Simulation summary

With GFN1-xTB (tight binding), we obtain for Si6C [R3m, #160] (-2.25% uniaxial strain along [11-20], other dimensions held) a density of states within about 0.4 eV of the Fermi level of 0.096 states/eV per atom, an energy relative to the unstrained cell of 4.272 meV/atom and a uniaxial stress, positive in tension of -3.318 GPa.
With DFT-PBE, we obtain for Re3MoO12 [P4/mmm, #123] (on the lattice of W3MoO12) (remark: doubtful) a density of states within about 0.4 eV of the Fermi level of 0.210 states/eV per atom.